{"compound": "thermal Rh ALD on Rh(111) using a Rh(EtCp)(CO)2/O2/H2 pulse sequence", "system": "doses: 10 Pa for 2 s then 100 Pa for 10 s then 100 Pa for 10 s, with 5 s purges", "method": "a mean-field microkinetic model on r²SCAN+rVV10//rev-vdW-DF2 (worse than guessing on published processes)", "remark": "this model missed its lab check; the model has no sink for the precursor's carbon, so any that stays limits growth; the slab's lower magnetic state isn't used; self-limited growth", "net per-cycle Rh growth at 200 °C [atoms/nm²]": 2.8, "net per-cycle Rh growth at 300 °C [atoms/nm²]": 3.0, "net per-cycle Rh growth at 400 °C [atoms/nm²]": 3.2}